Computed values

Formula, Symmetry, System, Theory, Remark, Result, observed
InAlO2, P63/mmc, -, MACE-MPA-0 (machine-learned potential), -, shear modulus (Hill average) 73.83 GPa; Young's modulus (Hill average) 187.4 GPa; elastic constant C11 253.8 GPa; elastic constant C12 97.43 GPa; elastic constant C13 23.13 GPa; elastic constant C33 432.5 GPa, -
trigonal ZrSSe, #164, -, PET-OMat-S+D3(BJ) (machine-learned potential), -, shear modulus (Hill average) 27.10 GPa; Young's modulus (Hill average) 66.01 GPa; elastic constant C11 116.1 GPa; elastic constant C12 24.08 GPa; elastic constant C13 12.53 GPa; elastic constant C33 50.96 GPa, -
galena (lead sulfide), #225, initial structure: rock salt, MACE-MPA-0 (machine-learned potential), -, shear modulus (Hill average) 25.23 GPa; Young's modulus (Hill average) 64.80 GPa; elastic constant C11 112.9 GPa; elastic constant C12 18.52 GPa; elastic constant C44 16.14 GPa; Poisson's ratio (Hill average) 0.284, "shear modulus 31.9 GPa (galena, 298 K, Voigt-Reuss-Hill average), Young's modulus 71.5 GPa (galena), C11 127 GPa (rock salt, 300 K), C12 29.8 GPa (cubic), C44 25 GPa (galena, single crystal, 298 K), Poisson's ratio 0.27 (polycrystal, PECS sintered)"
diamond-cubic germanium, -, -, PBEsol, -, shear modulus (Hill average) 43.84 GPa; Young's modulus (Hill average) 108.2 GPa; elastic constant C11 109.4 GPa; elastic constant C44 54.93 GPa; transverse speed of sound in a polycrystal 2.923 km/s; elastic Debye temperature 336.6 K, "shear modulus 54.5 GPa (isotropic aggregate from single-crystal elastic constants), Young's modulus 133 GPa (single crystal, 298 K, whisker, along its axis), C11 129.2 GPa (single crystal, 273 K, high purity), C44 68 GPa (single crystal, 298 K, adiabatic), transverse speed of sound 3.1 km/s (293 K), Debye temperature 374 K (pure)"
LaCo3B4O12, R32, -, SevenNet-0 (machine-learned potential), -, shear modulus (Hill average) 12.25 GPa; Young's modulus (Hill average) 35.17 GPa; elastic constant C11 139.5 GPa; elastic constant C12 132.4 GPa; elastic constant C13 53.54 GPa; elastic constant C33 109.0 GPa, -
tetragonal perovskite LaLiTi2O6, -, -, PBE, -, shear modulus (Hill average) 85.47 GPa; Young's modulus (Hill average) 221.3 GPa; elastic constant C11 321.5 GPa; elastic constant C12 88.59 GPa; elastic constant C13 123.4 GPa, -
HfZr2TiSi4, Pm, -, PET-OMat-S (machine-learned potential), -, shear modulus (Hill average) 88.32 GPa; Young's modulus (Hill average) 219.5 GPa, -
monoclinic ZrSnS2Se2, #6, -, LDA, doubtful, shear modulus (Hill average) 18.54 GPa; Young's modulus (Hill average) 47.12 GPa; Poisson's ratio (Hill average) 0.270, -
hexagonal CsBa2AsBr2, #187, -, PET-OMAD-S+D3(BJ) (machine-learned potential), -, shear modulus (Hill average) 12.09 GPa; Young's modulus (Hill average) 31.04 GPa; elastic constant C11 38.15 GPa; elastic constant C12 22.13 GPa; elastic constant C13 13.22 GPa; elastic constant C33 42.48 GPa, -
AlNbO4, P2/c, -, PBEsol, -, shear modulus (Hill average) 91.96 GPa; Young's modulus (Hill average) 240.9 GPa; Poisson's ratio (Hill average) 0.310; longitudinal speed of sound in a polycrystal 8.102 km/s; transverse speed of sound in a polycrystal 4.254 km/s, -
cubic V6PtSi, #200, -, PBE, doubtful, shear modulus (Hill average) 91.32 GPa; Young's modulus (Hill average) 239.3 GPa; elastic constant C11 350.4 GPa; elastic constant C12 140.5 GPa; elastic constant C44 83.22 GPa; Poisson's ratio (Hill average) 0.310, -
SiC, Imm2, -, GFN1-xTB (tight binding), -, shear modulus (Hill average) 66.63 GPa; Young's modulus (Hill average) 178.3 GPa; Poisson's ratio (Hill average) 0.338; longitudinal speed of sound in a polycrystal 9.698 km/s; transverse speed of sound in a polycrystal 4.798 km/s; elastic Debye temperature 710.4 K, "SiC (3C, F-43m): Debye temperature 1200 K (quoted as acoustic-phonon Debye temperature, approximate); SiC (alpha, P63mc): shear modulus 186 GPa (293 K); SiC (phase not stated): Young's modulus 470 GPa (293 K), Poisson's ratio 0.19 (ceramic, sintered), longitudinal speed of sound 11.94 km/s (typical polycrystalline ceramic, density 3.16 g/cm3), transverse speed of sound 7.74 km/s (ceramic, SiC-B grade, density 3.23 g/cm3)"
cubic La3AlB, #221, -, PET-OMat-S (machine-learned potential), -, shear modulus (Hill average) 16.43 GPa; Young's modulus (Hill average) 43.93 GPa; elastic constant C11 65.68 GPa; elastic constant C12 34.52 GPa; elastic constant C44 17.02 GPa; Poisson's ratio (Hill average) 0.337, -
tetragonal YSc2InN4, #139, -, r2SCAN, -, shear modulus (Hill average) 125.7 GPa; Young's modulus (Hill average) 309.1 GPa; elastic constant C11 337.6 GPa; elastic constant C12 104.3 GPa; elastic constant C13 123.8 GPa, -
orthorhombic TaZrTi2Si8, #38, -, PET-MAD-S 1.6 (machine-learned potential), -, shear modulus (Hill average) 94.87 GPa; Young's modulus (Hill average) 230.8 GPa; Poisson's ratio (Hill average) 0.217; longitudinal speed of sound in a polycrystal 6.891 km/s; transverse speed of sound in a polycrystal 4.145 km/s; elastic Debye temperature 555.3 K, -
trigonal Na2PdC2, #164, -, LDA, -, shear modulus (Hill average) 23.40 GPa; Young's modulus (Hill average) 61.49 GPa; elastic constant C11 52.20 GPa; elastic constant C12 25.22 GPa; elastic constant C13 19.49 GPa, -